First-principles data

* La$_3$CoSn in #221, Co-site Ir, 1 in 8: r2SCAN meta-GGA (remark: doubtful: it includes the strain energy of another functional's geometry) energy of substitution -1.0 eV
* CaTi$_2$O$_4$ in #63, Ca-site Sb, 1 in 6: r2SCAN meta-GGA energy of substitution 7.4 eV